Computed values

Compound	Space group	System	Functional	Remark	Result	measured
Sr3Ga2Cu2O5Se2	I4/mmm	under uniaxial strain of +0.5% in the [100] direction	r2SCAN	-	theoretical band gap 0.24 eV	-
RuAl2	Fddd	(001) biaxial strain, ε = -1%	HSE12	-	theoretical smallest direct gap 1.956 eV	-
Mg2Ir2Ga3	C2/m	(001) biaxial strain, ε = +2.4%	r2SCAN	-	lattice constant a 9.720 Å; lattice constant b 3.967 Å; lattice constant c 6.747 Å; density 8.827 g/cm³; mean distance to the nearest neighbour 2.587 Å; shortest distance from Mg to its first shell of neighbours 2.804 Å	-
SrPdBr6	R-3	under uniaxial strain of +1% in the [1-100] direction	DD-r²SCANH	-	theoretical band gap 2.07 eV	-
C16H28CuN2O2	C2/c	-2.25% (100) biaxial strain, out-of-plane dimension fixed	HSE06+D3	-	magnetic moment 0.02 μB per atom	-
rhombohedral indium sesquioxide	-	-	PBEsol	-	lowest optical phonon at the zone centre (negative if imaginary) 122.5 cm⁻¹	-
rock salt thallous chloride	Fm-3m	(110) biaxial strain, ε = +1%	PBEsol	without LO-TO splitting	highest zone-center phonon 78 cm⁻¹	unstrained TlCl (Pm-3m): zone-centre TO phonon = 63 cm⁻¹ (infrared reflectivity oscillator fit)
Au3CoIn2	P3m1	-	r2SCAN	doubtful: it includes the strain energy of another functional's geometry	formation energy 0.10 eV per atom	-
PbSnBi2	Fm-3m	-	r²SCAN+SOC	-	theoretical band gap 0.00 eV	-
Fe6CoPt2Rh	P4mm	-	PBEsol	-	density 11.95 g/cm³; mean distance to the nearest neighbour 2.517 Å; lattice constant a 2.733 Å; lattice constant c 16.50 Å; mean distance from the Rh site to its 13 nearest neighbours 2.667 Å	-
carbon diselenide	Cmce	-	BEEF-vdW	-	volume 37.3 Å³ per atom	-
InZrN2	Fd-3m	-	HSE06	doubtful: it includes the strain energy of another functional's geometry	energy relative to the P4/mmm order 52.65 meV/atom	-
K2BaCd2S4	C2/m	-	HSE06	-	theoretical smallest direct gap 2.824 eV	-
cobalt monoboride	Pnma	-	PBEsol+DMFT	-	largest lasting moment of a d shell in the paramagnet 0.077 μB; largest instantaneous moment of a d shell 1.404 μB; mass enhancement of the quasiparticles 1.285	-
C14H6Br2O2	P-1	at 8 GPa	LDA	doubtful	electron effective mass 1.47 electron masses	-
PdAuAl2	Fm-3m	-	WC	doubtful: it includes the strain energy of another functional's geometry	energy relative to the P-3m1 structure -92.27 meV/atom	-